CaPtGa3 [Cmcm] by DFT (r2SCAN) => ε_2 at 3 eV excluding the intraband (Drude) term 13, ε_2 at 5 eV excluding the intraband (Drude) term 6.7